DFT results

Within r2SCAN meta-GGA, SrCrFeO$_4$ (Cmc2$_1$) is found to have a largest local magnetic moment (spin contribution) of 3.830 Bohr magnetons. HCl (I4mm) (pressure: 1 GPa) was studied in HSE06@PBE, where its theoretical minimum direct band gap equals 6.742 eV.